| Compound | Functional | Remark | Result |
|---|---|---|---|
| Y3Si5/Cd2SeTe (001) interface | r²SCAN with HSE06 band edges | this method failed a lab check: a barrier's change between two contacts on one III–V crystal; this method failed a lab check: a barrier's change between two nitrides or other such compounds on Si or Ge | electron barrier -0.23 eV; hole barrier 1.33 eV |
| Ba3SiO5 (001) (I4/mcm) covered by Ra (100) (Im-3m) | r²SCAN+rVV10 with HSE06 band edges | this method failed a lab check: a barrier's change between two metals on one substrate | electron barrier 1.51 eV; hole barrier 3.43 eV |
| GaGeTe (0001) (R-3m) covered by HoHg (110) (Pm-3m) | r²SCAN+rVV10 with HSE06 band edges | this method failed a lab check: a barrier's change between two metals on one substrate; 4f levels left out | electron barrier 0.20 eV; hole barrier 0.61 eV |
| I4/mmm La2BiO2(101) on P63/mmc BaAgSb(10-12) | r²SCAN+rVV10 | this method failed a lab check: work of separation | work of separation 0.86 J/m² |